La2BiTe (lanthanum bismuth telluride) (space group I41/amd), (110) facet, 9.2 Å film by r2SCAN => density of states within about 0.2 eV of the Fermi level 0.596 states/eV per atom
Y2ScGa6 (space group P6/mmm), (10-10) surface, 19.0 Å film by HSE06 => density of states within about 0.2 eV of the Fermi level 0.392 states/eV per atom
Sr2MgZn intermetallic (space group R3m) by r2SCAN+SOC => density of states within about 0.2 eV of the Fermi level 0.962 states/eV per atom, mean Fermi velocity 4.410 10⁵ m/s
PtSi (platinum silicide) (space group I4/mcm) by PBEsol => density of states within about 0.2 eV of the Fermi level 0.183 states/eV per atom
ZrSb (zirconium antimonide) (space group Cmcm), (010) facet, 10.4 Å film by HISS => density of states within about 0.2 eV of the Fermi level 0.493 states/eV per atom
Fe5Ni intermetallic (space group C2/m), (010) facet, 7.3 Å film by PBEsol (remark: not the ground state; doubtful) => density of states within about 0.2 eV of the Fermi level 1.205 states/eV per atom
TiNi8 intermetallic (space group I4/mmm) by PBEsol+SOC => density of states within about 0.2 eV of the Fermi level 1.241 states/eV per atom, largest spin moment on one atom 0.300 μB, largest orbital moment on one atom, in size 0.022 μB
CrRu3 intermetallic (space group Pmmn), (001) facet, 13.8 Å film by r2SCAN+rVV10 => density of states within about 0.2 eV of the Fermi level 0.901 states/eV per atom
Gd2CCl(11-20) surface (space group R-3m), 7.3 Å film by HSE06 => density of states within about 0.2 eV of the Fermi level 0.163 states/eV per atom, spin polarisation near the Fermi level 90.79 %, largest spin moment on one atom 7.116 μB
Ta2NbAl2 intermetallic, slab model of the (100) surface, about 14 Å thick (on the ordered crystal's own axes), with In for the outermost Al by WC => density of states within about 0.2 eV of the Fermi level 0.575 states/eV per atom
YPtSn intermetallic (space group P-62m), (10-10) facet, 12.9 Å film by HSE06 => density of states within about 0.2 eV of the Fermi level 0.413 states/eV per atom
Mn2SSe2 (space group R-3m), atomically thin sheet, 1 layer by HSE06 => density of states within about 0.2 eV of the Fermi level 0.240 states/eV per atom, spin polarisation near the Fermi level 100 %, largest spin moment on one atom 4.237 μB
Ni3GeSi2(001) surface (space group P21/m), 7.9 Å film by r2SCAN => density of states within about 0.2 eV of the Fermi level 0.435 states/eV per atom
CaNiAl intermetallic (space group Pbcm), (010) facet, 15.0 Å film by vdW-DF2 => density of states within about 0.2 eV of the Fermi level 0.569 states/eV per atom
CoTi2Si2 (cobalt titanium silicide) (space group P4/mbm) by LDA => density of states within about 0.2 eV of the Fermi level 0.518 states/eV per atom
YSc2Ir3 intermetallic (space group P4/mmm) by r2SCAN (remark: doubtful) => density of states within about 0.2 eV of the Fermi level 0.276 states/eV per atom
TiTa6Nb2 (space group P-3m1), (0001) surface, 17.0 Å film by BEEF-vdW => density of states within about 0.2 eV of the Fermi level 1.575 states/eV per atom
Y2SbTe(11-20) surface (space group R-3m), 8.6 Å film by HSE06 => density of states within about 0.2 eV of the Fermi level 0.430 states/eV per atom
SrMg2Ag4 intermetallic, slab model of the (100) surface, about 11 Å thick (on the ordered crystal's own axes) by HSE06 (remark: doubtful) => density of states within about 0.2 eV of the Fermi level 0.388 states/eV per atom
AuAgSb (gold silver antimonide) (space group F-43m), (110) facet, 18.2 Å film by optB86b-vdW => density of states within about 0.2 eV of the Fermi level 0.396 states/eV per atom
Mn2Co4Ga2C (space group I4/mmm), (101) surface, 4.2 Å film by PBEsol+SOC => density of states within about 0.2 eV of the Fermi level 1.083 states/eV per atom, largest spin moment on one atom 3.201 μB, largest orbital moment on one atom, in size 0.051 μB
Pd3Al intermetallic (space group I4/mcm), (101) facet, 4.4 Å film by PBEsol => density of states within about 0.2 eV of the Fermi level 0.716 states/eV per atom
YMn2GeSi(100) surface (space group I4mm), 7.7 Å film by r2SCAN => density of states within about 0.2 eV of the Fermi level 0.515 states/eV per atom, spin polarisation near the Fermi level -5.86 %, largest spin moment on one atom 3.333 μB
MgMnCu2S4 (magnesium manganese copper sulfide) (space group I-42m), (100) facet, 10.6 Å film by r2SCAN+rVV10 => density of states within about 0.2 eV of the Fermi level 0.292 states/eV per atom, spin polarisation near the Fermi level 99.12 %, largest spin moment on one atom 4.059 μB